[MACE-MPA-0+D3(BJ) (machine-learned potential)] RuInI6 (C2): B0 = 13 GPa
[PBEsol] CaInO2Cl (C2/m): B0 = 50 GPa
[r2SCAN] Ca2BiPO6 (Cmc21): B0 = 73 GPa
[r2SCAN] YMn3Al4O12 (Im-3) (remark: not the ground state): B0 = 232 GPa
[MACE-MPA-0 (machine-learned potential)] Pd3Te (I-4): B0 = 122 GPa
[PET-OMat-S (machine-learned potential)] Ni5Pt3Si4 (I-42m): B0 = 190 GPa
[PBEsol] Zr3Rh2PdAl2In (Amm2): B0 = 150 GPa
[EAM (force field)] CoNiCu2 (P3m1): B0 = 142 GPa